Computed values

Compound & Symmetry & System & Theory & Remark & Result \\
\hline
tetragonal Al₂Ti(001) surface & I4₁/amd, no. 141 & thickness t = 12.1 Å & WC & - & density of electronic states g(E) within roughly 0.2 eV on either side of the Fermi level 0.490 states/eV per atom \\
tetragonal RuCr₄(100) surface & I4/m, no. 87 & thickness t = 9.6 Å & HSE06 & - & density of electronic states g(E) within roughly 0.2 eV on either side of the Fermi level 0.651 states/eV per atom \\
Ni₅Rh₄ & - & (100)-oriented film, ~8 Å slab cut parallel to {110} of the cubic parent structure, with Pt occupying the outermost Ni sites & HSE06 & - & density of electronic states g(E) within roughly 0.2 eV on either side of the Fermi level 0.409 states/eV per atom; spin polarization around the Fermi energy -45.47 %; highest spin magnetic moment among all atomic sites 1.328 μ_B \\
tetragonal AuNb₈(110) surface & I4/mmm, no. 139 & thickness t = 20.5 Å & HISS & - & density of electronic states g(E) within roughly 0.2 eV on either side of the Fermi level 0.762 states/eV per atom \\
orthorhombic AuBa(100) surface & Pnma, no. 62 & thickness t = 16.5 Å & r2SCAN & - & density of electronic states g(E) within roughly 0.2 eV on either side of the Fermi level 0.726 states/eV per atom \\
Hf2ZrRhAu2Al3 & Amm2 & (010) surface, 17.4 Å film & LDA & - & density of electronic states g(E) within roughly 0.2 eV on either side of the Fermi level 0.584 states/eV per atom \\
trigonal Sn₃Au₃CuIn₂ & P3m1, no. 156 & - & r2SCAN & - & density of electronic states g(E) within roughly 0.2 eV on either side of the Fermi level 0.315 states/eV per atom \\
Nb2W2Mo & Fmm2 & - & r2SCAN & - & density of electronic states g(E) within roughly 0.2 eV on either side of the Fermi level 0.528 states/eV per atom \\
tetragonal Al₄ScY₃(110) surface & P4/mmm, no. 123 & thickness t = 7.4 Å & r²SCAN+D3(BJ)-ATM & - & density of electronic states g(E) within roughly 0.2 eV on either side of the Fermi level 0.894 states/eV per atom \\
Y2Pt2Bi & P4/mbm & (100) surface, 11.8 Å film & HSE06 & - & density of electronic states g(E) within roughly 0.2 eV on either side of the Fermi level 0.352 states/eV per atom \\
hexagonal AlAgZr(112̄0) surface & P6̄m2, no. 187 & thickness t = 6.7 Å & PBEsol & - & density of electronic states g(E) within roughly 0.2 eV on either side of the Fermi level 0.901 states/eV per atom \\
Y3Zn2Ga & - & (110) film, about 8 Å thick & mBEEF & - & density of electronic states g(E) within roughly 0.2 eV on either side of the Fermi level 0.735 states/eV per atom \\
Ti2PdNi2 & P4/mbm & (100) surface, 13.5 Å film & r²SCAN+rVV10 & - & density of electronic states g(E) within roughly 0.2 eV on either side of the Fermi level 0.680 states/eV per atom \\
orthorhombic MoP₂ (molybdenum diphosphide) & Cmc2₁, no. 36 & (100) surface plane, thickness t = 9.4 Å & r²SCAN+rVV10 & - & density of electronic states g(E) within roughly 0.2 eV on either side of the Fermi level 0.591 states/eV per atom \\
cubic ZnAuPdSc(110) surface & F4̄3m, no. 216 & thickness t = 6.8 Å & PBEsol & doubtful: the k-mesh, or the interpolation on it, may be too coarse & density of electronic states g(E) within roughly 0.2 eV on either side of the Fermi level 0.621 states/eV per atom \\
Pt2CuIn & I4/mmm & (100) surface, 8.1 Å film & LDA & - & density of electronic states g(E) within roughly 0.2 eV on either side of the Fermi level 0.436 states/eV per atom \\